MACE-MPA-0 (machine-learned potential) run on CuBS₂ (space group I4̄2d, tetragonal), +0.5% biaxial strain in the (001) plane finished: strain energy = 0.301 meV atom⁻¹, avg. in-plane stress (+ = tension) = 0.675 GPa